Calculated properties

ωB97X-D3(BJ) run on gas-phase protolysis Ni(Me-amd)2 + N2H4 → Ni(Me-amd)(NH2NH) + HMe-amd, HMe-amd: N,N'-dimethylacetamidine, Me-amd: N,N'-dimethylacetamidinate finished: internuclear separation of the reacting Ni–N bond in the first reactant = 1.92 angstrom, first-reactant Mayer bond order for the Ni–N bond that undergoes reaction = 1.21, Ni Hirshfeld charge (first reactant) = 0.18 e, bond distance d(H–N) (reactant 2, reacting bond) = 1.02 angstrom, MBO(H–N) for the reacting bond in the second reactant = 0.99